Calculated properties

HSE06 ΔSCF on r2SCAN+rVV10 geometries predicts that a surface Zr atom (bonded to 6 O; 1.4 Å below the adsorbate-free surface's top heavy atom) beside the adsorbed product of the step OH* + MeSO3H → O3SMe* + H2O on hydroxylated monoclinic ZrO2(-111), with 4.5 bridging OH per nm² (coverage 0.75 per nm²) (remark: its lab check passed, but had no case like this; its calibration, in a metal, may not carry over; the product may have lower forms; less sure for a transition metal in a compound) has a Zr 3d5/2 binding energy (referenced to the vacuum level of the adsorbate-free surface, calibrated to one measured line) of 186.55 eV.